First-principles data

Task: estimate the DFT-HSE06 result for N on Se's site in Zn3BeSe4 in I-42m (remark: further charges may be stable).
Answer: transition level (+1/-1) above Ev 0.20 eV and transition level (+1/-1) below Ec 2.77 eV

Q: What does DFT-HSE06 give for Lu on Hf's site next to Si on Hf's site in monoclinic HfO2 in P21/c?
A: The acceptor level (0/-1) above Ev is 0.98 eV and the acceptor level (0/-1) below Ec is 4.70 eV.

Task: estimate the r²SCAN+rVV10 with HSE06 band edges result for a P self-interstitial in trigonal SrCa2P2 in No. 164 (remark: further charges may be stable).
Answer: double acceptor level (-1/-2) above Ev 1.90 eV, double acceptor level (-1/-2) below Ec 0.42 eV, triple acceptor level (-2/-3) above Ev 2.01 eV and triple acceptor level (-2/-3) below Ec 0.31 eV

Task: estimate the r²SCAN with HSE06 band edges result for P on the N site in rhombohedral Al2(CN2)3 in No. 167 (remark: further charges may be stable).
Answer: transition level (+4/+2) above Ev 0.63 eV, transition level (+4/+2) below Ec 3.54 eV, donor level (+1/0) above Ev 1.53 eV and donor level (+1/0) below Ec 2.64 eV

Task: estimate the r²SCAN with HSE06 band edges result for Si on the Al site in tetragonal Ag2AlBS4 in No. 82 (remark: further charges may be stable).
Answer: transition level (+1/-1) above Ev 2.31 eV and transition level (+1/-1) below Ec 0.92 eV

Q: What does DD-RSH-CAM give for a Se-on-Zn antisite in rhombohedral ordered ZnSe0.25S0.75 in No. 160 (3a position with (x, y, z) = (0, 0, 0.5)) (remark: further charges may be stable)?
A: The double acceptor level (-1/-2) above Ev is 2.44 eV and the double acceptor level (-1/-2) below Ec is 0.90 eV.

Task: estimate the r²SCAN with HSE06 band edges result for Zn on the Mg site in rhombohedral MgCN2 in No. 166.
Answer: acceptor level (0/-1) above Ev 4.72 eV, acceptor level (0/-1) below Ec 0.37 eV, double acceptor level (-1/-2) above Ev 4.91 eV and double acceptor level (-1/-2) below Ec 0.17 eV

Experimentally, Ge (Fd-3m) has a defect level below the conduction band of 0.0093 eV (for Li, donor, interstitial, dilute limit) and a defect level below the conduction band of 0.0093 eV (for Li, donor, interstitial).
Task: estimate the DFT-HSE06 result for a Li interstitial in Ge.
Answer: donor level (+1/0) above Ev 0.77 eV and donor level (+1/0) below Ec 0.00 eV

Q: What does r²SCAN with HSE06 band edges give for Cl on the O site in orthorhombic ZnGa2O4 in No. 74 (site multiplicity 8, Wyckoff letter i, coordinates 0.24, 0.25, 1.0)?
A: The donor level (+1/0) above Ev is 3.34 eV and the donor level (+1/0) below Ec is 0.03 eV.

Task: estimate the r²SCAN+rVV10 with HSE06 band edges result for a vacancy on the Se sublattice in tetragonal Cd4BeSe5 in No. 82 (2c site (0, 0.5, 0.25)).
Answer: transition level (+2/0) above Ev 0.91 eV and transition level (+2/0) below Ec 1.07 eV

In experiments on ZnS (phase not stated), the defect level below the conduction band is 0.1 eV (for Al, donor, Al on Zn site) and the defect level below the conduction band is 180 meV, or 0.18 eV (for Al, donor).
Q: What does DFT-HSE06 give for Al on the Zn site in 10H-ZnS (2a position with (x, y, z) = (0, 0, 0.2))?
A: The donor level (+1/0) above Ev is 3.34 eV and the donor level (+1/0) below Ec is 0.04 eV.

Task: estimate the DFT-HSE06 result for F on the Te site in monoclinic Cu3Ga3Te4Se2 in No. 5 (4c site (0.08, 0.75, 0.09)).
Answer: transition level (+1/-1) above Ev 0.63 eV and transition level (+1/-1) below Ec 0.68 eV